Computed values

[RPBE//rev-vdW-DF2] Ru(cyclo[CCHCHCHCH]) adsorbed on Ru(0001) precovered with 3.9 CN per nm², 1.02 nm² cell (remark: the same calculation in rev-vdW-DF2 missed its lab check on clean surfaces): E_f [reference phases: Ru(s), CH4(g), H2(g)] = 6.92 eV